Computed values

Calculations on the Cs-Mg-Sn compound Cs₂MgSn in Cmcm with GGA-PBEsol yield a mean atomic volume of 45 Å^3/atom.